amorphous InGaZnO4 (a-InGaZnO4), O atom (bonded to 2 In and 1 Ga; 2.23 Å from the defect) at interstitial H (charge +1; as a hydroxyl; nearest metals Ga at 2.4 Å, Ga at 2.7 Å, Zn at 2.7 Å, Ga at 2.8 Å and Ga at 3.2 Å) | LAK on r2SCAN geometries (remark: such values missed their lab check; a learned potential made the glass; includes a lasting rearrangement of the glass) | ¹⁷O NMR quadrupolar coupling parameter C_Q: 4.68 MHz